hexagonal Be(10-10)/monoclinic Ta2O5(110) was studied in r2SCAN+rVV10 (remark: this method failed a lab check: work of separation), where its work of separation W_sep equals 1.30 J/m2.
Within r2SCAN+rVV10, α-Al(100)/cubic Ba2MgWO6(100) (remark: this method failed a lab check: work of separation) is found to have a work of separation W_sep of 1.83 J/m2.
a two-layer SrPSe3 slab was studied in r2SCAN+rVV10 (remark: this method failed a lab check: work of separation), where its ideal work of separation equals 0.227 J/m2.
R-3m MgAl2Se4(0001) on P63mc ZnO(0001)A was studied in r2SCAN+rVV10, where its work of separation W_sep equals 0.819 J/m2, its minimum atom–atom distance between film and substrate equals 1.81 angstrom and its interface dipole equals -0.415 eV.
a Sn(100) coating on polar orthorhombic hafnia-structured ZrO2(110) was studied in r2SCAN+rVV10 (remark: this method failed a lab check: a work of adhesion's change between two substrates), where its work of separation W_sep equals 0.800 J/m2, its work of adhesion W_ad (at most 2γ_metal) equals 0.801 J/m2 and its wetting angle equals 69.6 deg.
cubic NiAl(110)/tetragonal TiGa3(001) was studied in r2SCAN+rVV10, where its work of separation W_sep equals 2.93 J/m2, its minimum atom–atom distance between film and substrate equals 2.41 angstrom and its work function difference (film minus the substrate) equals 0.524 eV.
Within r2SCAN+rVV10, orthorhombic MoO3(100)/B1 NaI(110) is found to have a work of separation W_sep of 0.237 J/m2, a minimum atom–atom distance between film and substrate of 2.37 angstrom and an interface dipole of 0.522 eV.
Within r2SCAN+rVV10, orthorhombic ZrTe5(010)/face-centered cubic Au(111) is found to have a work of separation W_sep of 0.537 J/m2, a minimum atom–atom distance between film and substrate of 2.77 angstrom and a work function difference (film minus the substrate) of -0.907 eV.